Compound	Space group	Case	Method	Remark	Result
lanthanum silver oxide La2Ag2O5	C2/m, no. 12	ε_biax = -4.5% in the (100) plane	r2SCAN meta-GGA	-	longest distance from La to its first shell of neighbours 2.735 Å; strain normal to the (100) plane 4.339 %
BeZn4S3Te2	R3m	-	r2SCAN+D3(BJ)-ATM	-	hole mass (harmonic mean over directions) 0.329 m_e
silver phosphide AgP2	P2_1/c, no. 14	ε_biax = +1% in the (100) plane	GW (G₀W₀@r2SCAN)	-	calculated smallest direct gap 1.205 eV
magnesium mercury oxide Mg3HgO4	Imm2, no. 44	-	rMS-RPBEl	doubtful: it includes the strain energy of another functional's geometry	formation energy -1.82 eV per atom
Pt3Se4S4	R3	-	MACE-MPA-0 (machine-learned potential)	-	highest zone-centre vibration of the computed cell 306.5 cm⁻¹
MgLa2FeSe6	R-3	-	DFT (PBEsol)	-	volume 22.5 Å³ per atom
InGa5P6	Pmm2	-	DFT (PBEsol)	-	formation energy -0.36 eV per atom
YV2Ga2	I4/mmm	at 20 GPa	r2SCAN meta-GGA	-	density of states within about 0.2 eV of the Fermi level 0.818 states/eV per atom
In3Al2P3Sb2	R3m	-	DFT-LDA	doubtful: it includes the strain energy of another functional's geometry	formation energy -0.18 eV per atom
AgIr2CuAl4	P4mm	-	DFT-LDA	doubtful: it includes the strain energy of another functional's geometry	formation energy -0.54 eV per atom
Al4SiSnTe2	I-4, no. 82	-	PET-OMat-S (machine-learned potential)	-	formation energy -0.12 eV per atom
potassium hafnium oxide KHfO3	C2/m, no. 12	-	vdW-DF-cx	-	formation energy -2.80 eV per atom
intermetallic HfPtNiGa	F-43m, no. 216	-	PBEsol+DMFT	-	calculated band gap 0.00 eV
HgMg4S2Se3	R3m, no. 160	-	HSE06 hybrid DFT	-	calculated smallest direct gap 1.700 eV
calcium silver gold phosphide Ca4Ag3AuP4	Imm2, no. 44	-	DFT (PBEsol)	-	formation energy -0.82 eV per atom
CGe4Si	P3m1, no. 156	[1-100] axis strained by +2.25%, remaining dimensions unchanged	DFT (PBEsol)	-	lowest optical phonon at the zone centre (negative if imaginary) 63.38 cm⁻¹